ordered Si<sub>0.5</sub>Ge<sub>0.25</sub>Sn<sub>0.25</sub> (Ama2), (100) surface plane, 12.1 Å film with H-terminated surfaces; LDA; computed E<sub>gap</sub> 0.70 eV
HfTi<sub>3</sub>C<sub>2</sub>As<sub>2</sub> (P3m1); SOGGA11; mean density of states in a window of roughly ±0.4 eV centred on E<sub>F</sub> 0.568 states/eV per atom
Zr<sub>2</sub>N<sub>2</sub>O (I4/mmm), (100) surface plane, t<sub>film</sub> = 8.0 Å; r²SCAN; electron affinity (EA) 2.28 eV
Ti5Ge2Si (Fmmm), neutral Si-on-Ti antisite (11-fold site), 32-atom cell, from the pure elements; r²SCAN+SOC (remark: doubtful: it includes the strain energy of another functional's geometry); defect formation enthalpy ΔH<sub>f</sub> 1.51 eV
chalcopyrite zinc tin arsenide, Re-for-Sn substitution, substitution level 1/8; GGA-PBEsol; substitutional energy 2.62 eV
WMoSTe<sub>3</sub> (Cm); HSE; computed widest band gap in the vicinity of the Fermi level 0.586 eV; computed energy gap between occupied and unoccupied states 0.586 eV
GeSi<sub>6</sub>C (Pmm2), neutral carbon vacancy (V<sub>C</sub>), periodic cell with 32 atoms; GGA-PBEsol; mean density of states in a window of roughly ±0.4 eV centred on E<sub>F</sub> 0.190 states/eV per atom
Au<sub>4</sub>Al (I4/m), (101) surface plane, t<sub>film</sub> = 11.6 Å; GGA-PBEsol; mean density of states in a window of roughly ±0.2 eV centred on E<sub>F</sub> 0.312 states/eV per atom
Ag<sub>2</sub>Zn<sub>3</sub>Ga<sub>2</sub> (C2/m), (001) surface plane, t<sub>film</sub> = 13.0 Å; HSE (remark: doubtful: it includes the strain energy of another functional's geometry); surface energy γ 0.68 J m-2
Al<sub>2</sub>Rh<sub>2</sub>Ni<sub>3</sub>Ag (P-4m2); MACE-MPA-0 (machine-learned potential); volume 13.3 Å³/atom
Sr<sub>3</sub>CaRu<sub>2</sub>O<sub>9</sub> (P2<sub>1</sub>/c); PBEsol+DMFT (remark: not the ground state); largest local d moment surviving at long times in the paramagnet 2.322 μ_B; maximum instantaneous local moment of a d shell 2.648 μ_B
Zr3S3Se2Te (P3m1), P substituting for Se (site 2 of 2), 12.5% P; TM; mean density of states in a window of roughly ±0.4 eV centred on E<sub>F</sub> 0.174 states/eV per atom
ZrO<sub>2</sub> (P4<sub>2</sub>/nmc), rhenium on the zirconium site (Re<sub>Zr</sub>), 1 of 16 replaced; r²SCAN+D3(BJ); substitutional energy 8.50 eV
BaAg<sub>3</sub>Sb<sub>2</sub> (C2/m), (110) surface plane, t<sub>film</sub> = 4.4 Å; HISS (remark: doubtful: it includes the strain energy of another functional's geometry); surface energy γ 0.55 J m-2
Ba<sub>2</sub>AlInSn<sub>2</sub>H<sub>2</sub> (Pm); HSE; volume 25.5 Å³/atom
Ga3AlSiO8 (Cm), F substituting for O (site 2 of 8), 1 in 16; GGA-PBEsol; substitutional energy 1.59 eV
La8IrPt5 (I-4), neutral La vacancy (next to 3 Pt), 28-atom cell, from the pure elements; r²SCAN; defect formation enthalpy ΔH<sub>f</sub> 2.06 eV
Mg<sub>4</sub>GaSn<sub>5</sub> (P4/mmm), (101) surface plane, t<sub>film</sub> = 9.9 Å; PET-OMat-S (machine-learned potential); surface energy γ 0.49 J m-2
Y5SbSe4 (C2/m); r²SCAN+SOC; mean density of states in a window of roughly ±0.4 eV centred on E<sub>F</sub> 0.473 states/eV per atom
stannite Cu<sub>2</sub>HgSnS<sub>4</sub>, gallium on the tin site (Ga<sub>Sn</sub>), 1 of 4 replaced; optB88-vdW (remark: doubtful: it includes the strain energy of another functional's geometry); substitutional energy -0.65 eV
TaNbC2 (R-3m), neutral C vacancy (next to 6 Nb), 32-atom cell; optB88-vdW; mean density of states in a window of roughly ±0.4 eV centred on E<sub>F</sub> 0.355 states/eV per atom
Sc<sub>2</sub>TiPt<sub>9</sub> (P4/mmm), neutral platinum vacancy (V<sub>Pt</sub>) (site 2 of 4), 24 atoms per supercell, pure elements as reference; PET-OMat-S (machine-learned potential); defect formation enthalpy ΔH<sub>f</sub> 1.81 eV
NiAgSe<sub>3</sub> (C2/m), (010) surface plane, t<sub>film</sub> = 5.8 Å; HSE (remark: doubtful); computed E<sub>gap</sub> 0.41 eV
YLuO3 (R-3), (10-11) surface, 9.3 Å film; r²SCAN+SOC; E<sub>vac</sub> − E<sub>VBM</sub> 4.82 eV
Y<sub>3</sub>NbRu<sub>4</sub> (P4/mmm), (110) surface plane, t<sub>film</sub> = 11.6 Å; r²SCAN; mean density of states in a window of roughly ±0.2 eV centred on E<sub>F</sub> 0.670 states/eV per atom
Zr<sub>3</sub>Fe<sub>2</sub>Ir (P4/mmm); r²SCAN; mean density of states in a window of roughly ±0.2 eV centred on E<sub>F</sub> 0.625 states/eV per atom; spin polarization near the Fermi level -1.79 %; maximum spin magnetic moment on a single atom 1.746 μ_B
W<sub>4</sub>S<sub>6</sub>TeSe (Pm); GFN1-xTB (tight binding) (remark: doubtful: it relaxed to a cell whose proportions differ from the given one's by over 8%); directional harmonic mean hole mass ⟨1/m<sub>h</sub>*⟩⁻¹ 1.361 m_e; Voigt–Reuss–Hill shear modulus 44.66 GPa; Hill-averaged Young's modulus 110.3 GPa; maximum zone-centre vibrational frequency of the computational cell 434.9 cm^-1; ν<sub>H</sub> 0.235
Ba<sub>4</sub>Ag<sub>2</sub>O (P2<sub>1</sub>/m), (100) surface plane, t<sub>film</sub> = 14.6 Å; r²SCAN; WF 2.25 eV
MnFe2Si (Fm-3m), Be substituting for Fe, 6.25% Be; r²SCAN (remark: doubtful); mean density of states in a window of roughly ±0.4 eV centred on E<sub>F</sub> 0.630 states/eV per atom; spin polarization near the Fermi level 81.84 %; total magnetization of the cell 24 μ_B; maximum spin magnetic moment on a single atom 2.814 μ_B
Sc3RhGa3Si2 (P-62m), (10-10) surface, 5.7 Å film; GGA-PBEsol; mean density of states in a window of roughly ±0.2 eV centred on E<sub>F</sub> 0.543 states/eV per atom
scandium carbide Sc4C3 (I-43d), Sc-site Na, 1 of 16 replaced; optB86b-vdW (remark: doubtful: it includes the strain energy of another functional's geometry); substitutional energy 4.09 eV
ScAsTe (P4/nmm), phosphorus on the arsenic site (P<sub>As</sub>), 1 of 8 replaced; HSE; mean density of states in a window of roughly ±0.4 eV centred on E<sub>F</sub> 0.250 states/eV per atom